r²SCAN predicts that Cu$_4$CaP$_2$ (space group P4$_2$/mnm) has a formation energy of -0.51 eV per atom.